Q: What does r2SCAN+rVV10, for the best-conducting or the mean polarisation give for K$_{2}$HfTe$_{2}$Cl [P$\bar{3}$m1]?
A: The interband onset energy (interband ε₂ = 1, best-conducting or average polarisation) is 0.39 eV.

Q: What does r2SCAN, for the best-conducting or the mean polarisation give for K$_{2}$ZnSb [R3m]?
A: The interband onset energy (interband ε₂ = 1, best-conducting or average polarisation) is 0.61 eV.

Task: estimate the r2SCAN, for the best-conducting or the mean polarisation result for In$_{3}$Se$_{4}$ [R$\bar{3}$m] (wavelength: 633, thickness: 10).
Answer: interband onset energy (interband ε₂ = 1, best-conducting or average polarisation) 1.04 eV

Task: estimate the r2SCAN, for the best-conducting or the mean polarisation result for C$_{17}$H$_{50}$Br [P1].
Answer: interband onset energy (interband ε₂ = 1, best-conducting or average polarisation) 0.49 eV